crystal, space group, case, method, theoretical band gap [eV], lab value
geikielite (TiMgO3), #148, under uniaxial strain of -3% in the [0001] direction, DD-r2SCANH, 5.88, unstrained TiMgO3 (R-3): band gap = 3.7 eV (298 K)
CsRb2Ir3Se6, Cm, on the lattice of CsRb2Ir3S6, HSE, 2.06, -
Al2RhRu, #225, in the unit cell of RuNiAl2, HSE, 0.00, -
Sn2HfS4Se2, #8, -1.2% biaxial strain parallel to (001), PBEsol0, 1.72, -
ordered Ga0.5Al0.5P0.25As0.75, #42, +0.75% biaxial strain parallel to (001), HSE, 1.97, -
InSbS4, #10, under uniaxial strain of -0.5% in the [010] direction, r2SCAN0, 2.05, -
A15 Cr3Ge, -, -1.5% biaxial strain parallel to (111), r²SCAN, 0.00, "unstrained Cr3Ge (A15, Pm-3n): band gap = 0 eV (a metal, no gap)"
LaBaS2F, #129, +0.5% biaxial strain parallel to (100), revPBE0, 2.18, -